Calculated properties

Calculations on a Si vacancy near the interface of SiO2 on 4H-SiC(11-20) (0.7 Å into the 4H-SiC from interface 1, at a site bonded to 3 C + 1 O) with HSE06 (remark: one site in one model; the defect moves or rebonds away from this site; its rebonding leaves an atom further out short of a bond; this method missed its lab check) yield an isotropic C-13 hyperfine coupling of the atom with the most spin (charge state -1) of 105.6 MHz.